| Compound | Space group | Theory | Result |
|---|---|---|---|
| orthorhombic Ba2Sc2O5 | Pbam | DFT-r2SCAN | mass density 5.24 g/cc; energy above the lowest-energy combination of other phases 18 meV/atom; E_coh per atom 6.35 eV atom⁻¹ |
| orthorhombic CaMgSn | Pnma | r2SCAN, for the best-conducting or the mean polarisation | interband onset energy (interband ε₂ = 1, best-conducting or average polarisation) 0.87 eV |